First-principles data

Y₆CuBr₁₀ (P1̄, No. 2) by r2SCAN+rVV10 → free-carrier plasma frequency 1.53 eV, √⟨v_F²⟩ 2.81 ×10⁵ m/s, electrical resistivity times electron MFP 62.1 ×10⁻¹⁶ Ω m², minimum plasma energy ħω_p 1.10 eV, max. plasma freq. 1.83 eV, product of bulk resistivity and mean free path (ρ_0λ) along the optimal axis 45.0 ×10⁻¹⁶ Ω m²
SrCoOSe (P6₃mc, No. 186) by r2SCAN shifted to the HSE06 gap → n_∞ 2.15, ε_∞ 4.64, optical constant n at 589 nm 2.25, static electronic birefringence 0.157, optical birefringence at 589 nm 0.206, Abbe number (ν_d) 14